{"formula": "PbAgAu2 (110) surface", "sg": "Fm-3m", "xc": "r²SCAN+rVV10", "surface energy per unit area [J/m²]": 0.84}
{"formula": "Fe4ScSi2 (010) surface", "sg": "Pnnm", "xc": "r2SCAN", "surface energy per unit area [J/m²]": 2.18}